DFT results

Calculations on the reaction HfCl4 → HfCl3* + Cl* at a full inhibitor layer of butyl(dimethylamino)dimethylsilane (bound by SiMe2(nBu)(NMe2) + H* → SiC6H15* + C2H7N; 2.5 per nm²), less one molecule per cell, on a-HfO$_2$ with an OH site density of 6.7 sites/nm² (1.19 nm² slab cell, gas phase at 10 Pa) with transition-state theory on ωB97M-V//r2SCAN+rVV10 (remark: not checked against measurements; an unconfirmed saddle; one patch of a glass that a learned potential made; with estimated vibrations) yield a decadic logarithm of the rate coefficient in s⁻¹ for reaction out of the adsorbed state at 250 °C of -2.7.